Crystal  System  Method  Remark  Result
Σ3 (55-1)/(117)[1-10] asymmetric tilt grain boundary in fcc Cu  stretched perpendicular to the GB plane at 0 K, in-plane lattice parameters fixed, bicrystal of 53 sites, 2.5 Å minimum width, GBs 13 Å apart, energy cutoff of 450 eV, strain measured from the undoped bicrystal length, tension taken as positive  RPBE  -  normal stress at 13.5% strain 10.9 GPa
perfect crystal of L12 Al3Sc  tension normal to (210) at 0 K, lateral lattice fixed, no shear, smallest cell so no slip is possible, tensile stress positive  r2SCAN  -  normal stress at 32.25% strain 17.1 GPa; normal stress at 33% strain 17.1 GPa; normal stress at 36% strain 16.9 GPa; normal stress at 39% strain 16.3 GPa
Σ7 (21-30)[0001] symmetric tilt grain boundary in hcp Ru  stretched perpendicular to the GB plane at 0 K, in-plane lattice parameters fixed, bicrystal of 54 sites, 4.3 Å minimum width, GBs 12 Å apart, energy cutoff of 450 eV, strain measured from the undoped bicrystal length, tension taken as positive  RPBE  not fully relaxed  normal stress at 13.5% strain 18.2 GPa; normal stress at 15% strain 18.3 GPa
perfect body-centred cubic Mo  tension normal to (332) at 0 K, lateral lattice fixed, no shear, smallest cell so no slip is possible, tensile stress positive  RPBE  -  normal stress at 33.75% strain 40.7 GPa; normal stress at 34.5% strain 40.7 GPa; normal stress at 36% strain 40.5 GPa; normal stress at 39% strain 40.0 GPa; normal stress at 42% strain 39.6 GPa
a perfect crystal of CsCl-type RhAl  pulled normal to (111) at 0 K with the lateral lattice held and no shear, in its smallest cell, which allows no slip, tension positive  RPBE  -  normal stress at 30% strain 25.3 GPa; normal stress at 33% strain 25.0 GPa; normal stress at 36% strain 24.8 GPa
Σ3 (112)[1-10] STGB in bcc W  stretched perpendicular to the GB plane at 0 K, in-plane lattice parameters fixed, bicrystal of 20 sites, 2.7 Å minimum width, GBs 13 Å apart, energy cutoff of 450 eV, strain measured from the undoped bicrystal length, tension taken as positive  r2SCAN  not fully relaxed  normal stress at 24.75% strain 29.8 GPa; normal stress at 25.5% strain 31.2 GPa; normal stress at 27% strain 33.5 GPa
substitutional Tl at the Σ9 (221)[1-10] symmetric tilt grain boundary of fcc Au  1 Tl atom per 0.51 nm² of GB, loaded normal to the GB at 0 K, lateral dimensions fixed, 76-site bicrystal, minimum width 5.8 Å, GB spacing 13 Å, strain relative to the clean bicrystal length, tension positive  r2SCAN  a rearranged structure's, as it has already given way in part  normal stress at 9% strain 5.3 GPa; normal stress at 12% strain 6.5 GPa; normal stress at 13.5% strain 6.8 GPa; normal stress at 14.25% strain 7.0 GPa; normal stress at 15% strain 6.5 GPa
the Σ5 (310)[001] symmetric tilt grain boundary in CsCl-type NiAl  pulled along its normal at 0 K with the lateral lattice held, 112-site bicrystal 5.7 Å across at its narrowest with boundaries 13 Å apart, 450 eV cutoff, strain counted from the clean bicrystal's length, tension positive  r2SCAN  not fully relaxed  normal stress at 16.5% strain 14.8 GPa; normal stress at 18% strain 14.4 GPa; normal stress at 24% strain 13.1 GPa